DFT results

| crystal | case | method | remark | result |
|---|---|---|---|---|
| low-density amorphous InGaZnO₄ (5.24 g/cm³) with one O atom replaced by F | where the host O had one 2.00 Å bond to Zn and two bonds to In of 2.04 and 2.05 Å | HISS | a learned potential made the glass; not checked against measurements; one site in one model | reaction energy of filling the O vacancy (negative if favourable) (from ½F2, charge 0 when empty and +1 when filled, Fermi level at the conduction band minimum) -3.85 eV; reaction energy of filling the O vacancy (negative if favourable) (from ½F2, charge +2 when empty and +1 when filled, Fermi level at the conduction band minimum) -4.72 eV |
| N_O defect in a-In-Ga-O (In/Ga = 3/1) | O site, first coordination shell in the undefected structure: 2 Ga (1.84, 1.88 Å) + 1 In (2.18 Å) | HISS | a learned potential made the glass; not checked against measurements, and a related check on crystals missed; one site in one model | reaction energy of filling the O vacancy (negative if favourable) (from ½N2, charge 0 when empty and -1 when filled, Fermi level at the conduction band minimum) -0.48 eV; reaction energy of filling the O vacancy (negative if favourable) (from ½N2, charge +2 when empty and -1 when filled, Fermi level at the conduction band minimum) -0.82 eV |
| N_O in amorphous In-Ga-Zn-O (In:Ga:Zn = 2:1:3) | where the host O had one 1.89 Å bond to Zn and two bonds to In of 2.05 and 2.12 Å | DD-PBE0 | a learned potential made the glass; not checked against measurements, and a related check on crystals missed; one site in one model | reaction energy of filling the O vacancy (negative if favourable) (from ½N2, charge 0 when empty and -1 when filled, Fermi level at the conduction band minimum) 1.13 eV; reaction energy of filling the O vacancy (negative if favourable) (from ½N2, charge +2 when empty and -1 when filled, Fermi level at the conduction band minimum) 0.81 eV |